{"compound": "Y4P3Bi", "space_group": "Cmmm", "method": "PET-OMat-S (machine-learned potential)", "shear modulus (VRH average) [GPa]": 44.60, "Young's modulus (Voigt–Reuss–Hill average) [GPa]": 111.1, "isotropic Poisson ratio (VRH)": 0.245, "aggregate compressional wave velocity VP [km s⁻¹]": 4.908, "aggregate shear-wave velocity VS [km s⁻¹]": 2.851, "Debye temperature ΘD from the average sound velocity [K]": 322.6}
{"compound": "ZnAl5", "space_group": "Cmmm", "method": "SevenNet-0 (machine-learned potential)", "shear modulus (VRH average) [GPa]": 15.73, "Young's modulus (Voigt–Reuss–Hill average) [GPa]": 43.91, "isotropic Poisson ratio (VRH)": 0.396, "aggregate compressional wave velocity VP [km s⁻¹]": 5.185, "aggregate shear-wave velocity VS [km s⁻¹]": 2.152, "Debye temperature ΘD from the average sound velocity [K]": 285.8}
{"compound": "MgTaNi2", "space_group": "P4/mmm", "method": "SevenNet-l3i5 (machine-learned potential)", "shear modulus (VRH average) [GPa]": 34.58, "Young's modulus (Voigt–Reuss–Hill average) [GPa]": 93.19, "elastic constant C11 [GPa]": 133.1, "elastic constant C12 [GPa]": 108.4, "elastic constant C13 [GPa]": 66.84, "elastic constant C33 [GPa]": 166.0}
{"compound": "Pd6FeAl2", "space_group": "Fmmm", "method": "SevenNet-0 (machine-learned potential)", "remark": "doubtful: it relaxed to a cell whose proportions differ from the given one's by over 8%", "shear modulus (VRH average) [GPa]": 33.54, "Young's modulus (Voigt–Reuss–Hill average) [GPa]": 93.44, "isotropic Poisson ratio (VRH)": 0.393, "aggregate compressional wave velocity VP [km s⁻¹]": 4.484, "aggregate shear-wave velocity VS [km s⁻¹]": 1.884, "Debye temperature ΘD from the average sound velocity [K]": 259.5}
{"compound": "C6Br6", "space_group": "P2_1/c", "method": "r²SCAN+D3(BJ)", "shear modulus (VRH average) [GPa]": 6.39, "Young's modulus (Voigt–Reuss–Hill average) [GPa]": 16.27, "isotropic Poisson ratio (VRH)": 0.274}
{"compound": "BiI2", "space_group": "C2/m", "method": "r²SCAN+D3(BJ)", "shear modulus (VRH average) [GPa]": 6.47, "Young's modulus (Voigt–Reuss–Hill average) [GPa]": 16.66, "isotropic Poisson ratio (VRH)": 0.287}
{"compound": "IrCu4Ag4", "space_group": "I4/mmm", "method": "PET-OMat-S (machine-learned potential)", "shear modulus (VRH average) [GPa]": 37.21, "Young's modulus (Voigt–Reuss–Hill average) [GPa]": 101.8, "elastic constant C11 [GPa]": 200.3, "elastic constant C12 [GPa]": 75.66, "elastic constant C13 [GPa]": 108.8, "elastic constant C33 [GPa]": 169.4}
{"compound": "LaNd2SnO", "space_group": "P4/mmm", "method": "SevenNet-0 (machine-learned potential)", "shear modulus (VRH average) [GPa]": 17.26, "Young's modulus (Voigt–Reuss–Hill average) [GPa]": 48.02, "elastic constant C11 [GPa]": 115.4, "elastic constant C12 [GPa]": 56.54, "elastic constant C13 [GPa]": 53.03, "elastic constant C33 [GPa]": 108.3}
{"compound": "Pb4GeSe4Te", "space_group": "R3m", "method": "PET-OMAD-S (machine-learned potential)", "shear modulus (VRH average) [GPa]": 22.09, "Young's modulus (Voigt–Reuss–Hill average) [GPa]": 57.15, "isotropic Poisson ratio (VRH)": 0.293, "aggregate compressional wave velocity VP [km s⁻¹]": 3.072, "aggregate shear-wave velocity VS [km s⁻¹]": 1.662, "Debye temperature ΘD from the average sound velocity [K]": 182.0}
{"compound": "RbBaHgBi", "space_group": "F-43m", "method": "PET-MAD-S 1.6 (machine-learned potential)", "shear modulus (VRH average) [GPa]": 13.17, "Young's modulus (Voigt–Reuss–Hill average) [GPa]": 32.90, "elastic constant C11 [GPa]": 35.99, "elastic constant C12 [GPa]": 14.82, "elastic constant C44 [GPa]": 15.23, "isotropic Poisson ratio (VRH)": 0.249}
{"compound": "Zr2NbFe2", "space_group": "Immm", "method": "PET-OMat-S (machine-learned potential)", "shear modulus (VRH average) [GPa]": 32.67, "Young's modulus (Voigt–Reuss–Hill average) [GPa]": 91.18, "isotropic Poisson ratio (VRH)": 0.396, "aggregate compressional wave velocity VP [km s⁻¹]": 5.029, "aggregate shear-wave velocity VS [km s⁻¹]": 2.091, "Debye temperature ΘD from the average sound velocity [K]": 272.8}
{"compound": "Ga3AlBP5", "space_group": "R3m", "method": "PET-OMat-S (machine-learned potential)", "shear modulus (VRH average) [GPa]": 52.63, "Young's modulus (Voigt–Reuss–Hill average) [GPa]": 131.1, "elastic constant C11 [GPa]": 154.5, "elastic constant C12 [GPa]": 50.31, "elastic constant C13 [GPa]": 42.21, "elastic constant C33 [GPa]": 196.3}
{"compound": "IrCoCu2Al6", "space_group": "P3m1", "method": "MACE-MPA-0 (machine-learned potential)", "shear modulus (VRH average) [GPa]": 76.76, "Young's modulus (Voigt–Reuss–Hill average) [GPa]": 193.5, "elastic constant C11 [GPa]": 227.7, "elastic constant C12 [GPa]": 88.68, "elastic constant C13 [GPa]": 72.72, "elastic constant C33 [GPa]": 293.5}
{"compound": "AgAl5", "space_group": "P-3m1", "method": "EAM (force field)", "shear modulus (VRH average) [GPa]": 27.65, "Young's modulus (Voigt–Reuss–Hill average) [GPa]": 75.01, "elastic constant C11 [GPa]": 127.5, "elastic constant C12 [GPa]": 69.75, "elastic constant C13 [GPa]": 65.55, "elastic constant C33 [GPa]": 128.4}
{"compound": "TiMn2Cd", "space_group": "P4/mmm", "method": "MACE-MPA-0 (machine-learned potential)", "shear modulus (VRH average) [GPa]": 43.31, "Young's modulus (Voigt–Reuss–Hill average) [GPa]": 113.5, "elastic constant C11 [GPa]": 164.7, "elastic constant C12 [GPa]": 58.15, "elastic constant C13 [GPa]": 91.86, "elastic constant C33 [GPa]": 100.5}
{"compound": "Li2MoO4", "space_group": "Fd-3m", "method": "vdW-DF-C09", "shear modulus (VRH average) [GPa]": 44.36, "Young's modulus (Voigt–Reuss–Hill average) [GPa]": 110.7, "elastic constant C11 [GPa]": 122.5, "elastic constant C12 [GPa]": 48.44, "elastic constant C44 [GPa]": 50.03}
{"compound": "In4B2As5Sb", "space_group": "P3m1", "method": "PBEsol", "shear modulus (VRH average) [GPa]": 21.20, "Young's modulus (Voigt–Reuss–Hill average) [GPa]": 56.98, "elastic constant C11 [GPa]": 79.83, "elastic constant C12 [GPa]": 47.60, "elastic constant C13 [GPa]": 41.17, "elastic constant C33 [GPa]": 138.4}
{"compound": "Ba4As2S", "space_group": "Fd-3m", "system": "in the Ba4P2S lattice", "method": "PET-OMAD-S (machine-learned potential)", "shear modulus (VRH average) [GPa]": 12.10, "Young's modulus (Voigt–Reuss–Hill average) [GPa]": 32.41, "elastic constant C11 [GPa]": 51.07, "elastic constant C12 [GPa]": 24.74, "elastic constant C44 [GPa]": 11.45, "isotropic Poisson ratio (VRH)": 0.339}
{"compound": "Ti2Nb2CrN5", "space_group": "R3m", "method": "MACE-MPA-0 (machine-learned potential)", "shear modulus (VRH average) [GPa]": 117.4, "Young's modulus (Voigt–Reuss–Hill average) [GPa]": 308.4, "maximum zone-centre vibrational frequency of the computational cell [cm⁻¹]": 556.3, "energy relative to the R-3m ordering with 29% unlike pairs [meV/atom]": 13.76, "isotropic Poisson ratio (VRH)": 0.313, "aggregate compressional wave velocity VP [km s⁻¹]": 7.982}
{"compound": "LiOH", "space_group": "R3m", "method": "BLYP", "shear modulus (VRH average) [GPa]": 25.55, "Young's modulus (Voigt–Reuss–Hill average) [GPa]": 64.32, "elastic constant C11 [GPa]": 88.41, "elastic constant C12 [GPa]": 31.53, "elastic constant C13 [GPa]": 15.78}
{"compound": "Na2MgCl2Br2", "space_group": "Cmmm", "method": "r2SCAN", "shear modulus (VRH average) [GPa]": 12.91, "Young's modulus (Voigt–Reuss–Hill average) [GPa]": 31.97, "isotropic Poisson ratio (VRH)": 0.238, "aggregate compressional wave velocity VP [km s⁻¹]": 3.674, "aggregate shear-wave velocity VS [km s⁻¹]": 2.154}
{"compound": "ordered Mg0.6Hg0.4Se", "space_group": "I-4m2", "method": "PET-MAD-S 1.6 (machine-learned potential)", "shear modulus (VRH average) [GPa]": 16.08, "Young's modulus (Voigt–Reuss–Hill average) [GPa]": 43.30, "elastic constant C11 [GPa]": 72.21, "elastic constant C12 [GPa]": 27.82, "elastic constant C13 [GPa]": 41.32, "elastic constant C33 [GPa]": 57.66}
{"compound": "CdHg3Se3Te", "space_group": "Amm2", "method": "PBEsol", "shear modulus (VRH average) [GPa]": 14.02, "Young's modulus (Voigt–Reuss–Hill average) [GPa]": 38.36, "isotropic Poisson ratio (VRH)": 0.369, "aggregate compressional wave velocity VP [km s⁻¹]": 3.014, "aggregate shear-wave velocity VS [km s⁻¹]": 1.375, "Debye temperature ΘD from the average sound velocity [K]": 148.2}
{"compound": "LaYMn2Al6", "space_group": "Fm-3m", "method": "MACE-MPA-0 (machine-learned potential)", "shear modulus (VRH average) [GPa]": 54.54, "Young's modulus (Voigt–Reuss–Hill average) [GPa]": 136.3, "elastic constant C11 [GPa]": 222.8, "elastic constant C12 [GPa]": 24.60, "elastic constant C44 [GPa]": 35.73, "isotropic Poisson ratio (VRH)": 0.249}
{"compound": "CdZn3S2Se2", "space_group": "Cmm2", "method": "MACE-MPA-0 (machine-learned potential)", "shear modulus (VRH average) [GPa]": 24.36, "Young's modulus (Voigt–Reuss–Hill average) [GPa]": 63.99, "isotropic Poisson ratio (VRH)": 0.313, "aggregate compressional wave velocity VP [km s⁻¹]": 4.362, "aggregate shear-wave velocity VS [km s⁻¹]": 2.274, "Debye temperature ΘD from the average sound velocity [K]": 264.9}
{"compound": "Sc3Pd2Cu", "space_group": "P-3m1", "method": "MACE-MPA-0 (machine-learned potential)", "shear modulus (VRH average) [GPa]": 36.37, "Young's modulus (Voigt–Reuss–Hill average) [GPa]": 96.10, "elastic constant C11 [GPa]": 140.4, "elastic constant C12 [GPa]": 65.75, "elastic constant C13 [GPa]": 62.44, "elastic constant C33 [GPa]": 143.2}
{"compound": "AgCu3Zn4", "space_group": "P4/mmm", "method": "PET-OMat-S (machine-learned potential)", "shear modulus (VRH average) [GPa]": 27.35, "Young's modulus (Voigt–Reuss–Hill average) [GPa]": 75.47, "elastic constant C11 [GPa]": 142.0, "elastic constant C12 [GPa]": 67.84, "elastic constant C13 [GPa]": 102.5, "elastic constant C33 [GPa]": 110.2}
{"compound": "Sc6HfZrO2", "space_group": "Cm", "method": "MACE-MPA-0 (machine-learned potential)", "shear modulus (VRH average) [GPa]": 47.29, "Young's modulus (Voigt–Reuss–Hill average) [GPa]": 121.1, "isotropic Poisson ratio (VRH)": 0.281, "aggregate compressional wave velocity VP [km s⁻¹]": 5.586, "aggregate shear-wave velocity VS [km s⁻¹]": 3.084, "Debye temperature ΘD from the average sound velocity [K]": 382.8}
{"compound": "TaS (tantalum monosulfide)", "space_group": "P6_3/mmc", "method": "PET-OMat-S (machine-learned potential)", "shear modulus (VRH average) [GPa]": 107.6, "Young's modulus (Voigt–Reuss–Hill average) [GPa]": 273.3, "elastic constant C11 [GPa]": 304.5, "elastic constant C12 [GPa]": 155.3, "elastic constant C13 [GPa]": 128.1, "elastic constant C33 [GPa]": 346.4}
{"compound": "CrVO4-type gallium(III) phosphate", "method": "PBEsol", "shear modulus (VRH average) [GPa]": 75.67, "Young's modulus (Voigt–Reuss–Hill average) [GPa]": 185.8, "isotropic Poisson ratio (VRH)": 0.228, "aggregate compressional wave velocity VP [km s⁻¹]": 6.992, "aggregate shear-wave velocity VS [km s⁻¹]": 4.151}
{"compound": "NbIr2Co", "space_group": "P4/mmm", "method": "PET-OMat-S (machine-learned potential)", "shear modulus (VRH average) [GPa]": 161.9, "Young's modulus (Voigt–Reuss–Hill average) [GPa]": 404.0, "elastic constant C11 [GPa]": 419.7, "elastic constant C12 [GPa]": 181.9, "elastic constant C13 [GPa]": 193.0, "elastic constant C33 [GPa]": 424.4}
{"compound": "LiCdBN2", "space_group": "I-4m2", "method": "PET-OMAD-S (machine-learned potential)", "shear modulus (VRH average) [GPa]": 17.10, "Young's modulus (Voigt–Reuss–Hill average) [GPa]": 47.85, "elastic constant C11 [GPa]": 105.1, "elastic constant C12 [GPa]": 52.76, "elastic constant C13 [GPa]": 67.99, "elastic constant C33 [GPa]": 135.6}